dissociation of MoO₂(HBr)(NH₂)Br* into MoO₂(NH₂)Br* and HBr* on Mo/N-terminated β-Mo₂N(001) by RPBE//rev-vdW-DF2 (remark: the barrier may be far too high, as the path may not begin at the reactant's lowest pose; no saddle, as the path falls straight to the products) -> forward barrier on the proposed reaction coordinate, measured from the adsorbed reactant 2.96 eV